Simulation summary

| Compound | Case | Theory | Remark | Isotropic ¹⁷⁷Hf hyperfine coupling a [MHz] | Axial ¹⁷⁷Hf hyperfine coupling b (A∥ = a + 2b) [MHz] |
|---|---|---|---|---|---|
| ferroelectric orthorhombic hafnium dioxide | F$_{\mathrm{O}}$–La$_{\mathrm{Hf}}$ complex, charge +1, spin 1/2, on the O site with 3 Hf at a mean 2.10 Å, about C1 symmetry, nucleus: Hf with 7 O at 2.01 to 2.33 Å, 2.09 Å from the atom with the most spin | DD-PBE0 on HSE06 geometries | a lower, rearranged state exists; the electron may be partly the host's own; the isotropic part lacks core polarization | -23.1 | -1.01 |